Compound & Case & Theory & Remark & ⁸⁹Y principal hyperfine coupling constant (smallest in magnitude) [MHz] & Intermediate-magnitude principal value of the ⁸⁹Y hyperfine tensor [MHz] & Yttrium-89 principal hyperfine coupling of greatest magnitude [MHz] \\
\hline
bixbyite Y2O3 & N-for-O substitution neighboring an Y monovacancy, charge 0, spin 1, on the Y site with 6 O at a mean 2.28 Å, about C1 symmetry, nucleus: Y with 5 O at 2.16 to 2.29 Å and 1 N at 2.70 Å, 2.7 Å from the atom with the most spin & HSE06 & the isotropic part lacks core polarization & -4.43 & -4.44 & -7.91 \\